Simulation summary

Compound	Space group	Functional	Formation energy from the elements [eV atom⁻¹]
IrBiSe	Pmn2_1, No. 31	r2SCAN+rVV10	-0.3
MoLaAsO	P4/nmm, No. 129	DFT-r2SCAN	-2.0
Al2TeS2	I4_1md, No. 109	HSEsol	-1.0
Cs2BaCdSb2	Pmc21	r2SCAN+rVV10	-0.8
AgLiO2	Pmmm, No. 47	DFT-r2SCAN	-0.8
AgBaSb	P6_3/mmc, No. 194	DFT-HSE06	-0.9
Zn3La	Cmcm, No. 63	DFT-PBE	-0.3
Ac2Ti2As2O3	I4/mmm	DFT-r2SCAN	-2.6
CdNa2O2	Pbcn, No. 60	DFT-r2SCAN	-1.3
TiCu2F8	P-1, No. 2	r2SCAN+U	-2.6
ScBr2Cl	C2/m, No. 12	r2SCAN+rVV10	-2.1
Rb4Li2La3H11	I4mm	DFT-PBE	-0.4